Computed values

With rev-vdW-DF2, we obtain for CH2C(O)CHCC adsorbed on the Al/Ru-terminated RuAl(110) surface a shortest bond from adsorbate C to surface Ru of 1.94 Å, a shortest bond from adsorbate C to surface Al of 2.19 Å, a shortest bond from adsorbate O to surface Al of 1.89 Å, a shortest bond from adsorbate O to surface Ru of 2.29 Å, a longest C-C bond length within the adsorbate of 1.44 Å and a longest C-H bond length within the adsorbate of 1.10 Å.
Calculations on CH2CH2OH/Ru(0001) with 2.5 acac nm⁻² preadsorbed (1.59 nm² cell, acac: acetylacetonate) with rev-vdW-DF2 yield a shortest bond from adsorbate C to surface Ru of 2.15 Å, a shortest bond from adsorbate O to surface Ru of 2.18 Å, a longest C-H bond length within the adsorbate of 1.11 Å, a C-C bond length within the adsorbate of 1.51 Å, a C-O bond length within the adsorbate of 1.45 Å and a O-H bond length within the adsorbate of 1.02 Å.